First-principles data

According to r2SCAN+D4, Sb₂AsSe₂ (space group #12) has an energy cost of exfoliation per unit area (ΔE_exf) of 27.9 meV Å⁻². According to DD-RSH-CAM with spin-orbit coupling, AgBiCl4 (space group C2/c) has a calculated E_g^dir − E_g (DD-RSH-CAM) of 0.01 eV. According to r²SCAN, double perovskite Ca₂FeOsO₆ has a net spin moment of 0.20 Bohr magnetons per atom. At the r2SCAN+rVV10 level, Nb₅Se₈ (space group #12) shows an elongation of the equilibrium morphology of 1.07, a flatness of the Wulff construction of 4.63, a Wulff area fraction of the main facet family of 70 %, a Wulff-shape surface energy Σγ_hkl A_hkl/ΣA_hkl of 0.48 J m-2, a formation energy E_f of 5 nm NPs of -0.897 eV per atom and a sphericity of the Wulff shape of 0.62. According to r²SCAN, CeRhIn (space group #189) has a mass density of 8.88 g/cm³, an energy relative to competing phases of 34 meV atom⁻¹, an energy of cohesion of 4.72 eV per atom and a D(E_F) of 1.54 per eV per atom. According to r2SCAN+rVV10, a V_Sb× center in InSb₂Se₃ (space group #12) (Sb-rich) has a ΔE_f of 0.22 eV. According to r²SCAN, the SnSi₂₃(111) surface (space group #223) (remark: on the Si side of (111), next to Si) has a r2SCAN activation energy for dissociation of adsorbed CH₄ of 1.05 eV, a dissociative adsorption barrier of gas-phase CH₄ (r2SCAN) of 0.981 eV, a CH₄ dissociated-state energy with the fragments next to each other (r2SCAN meta-GGA) of -1.06 eV and a r²SCAN transition state energy for dissociative chemisorption of CH₄ of 0.98 eV. At the r²SCAN level, Pa₁₅NbN₁₆ (space group #229) (no spin) shows a cell volume per atom of 14.8 Å³/atom.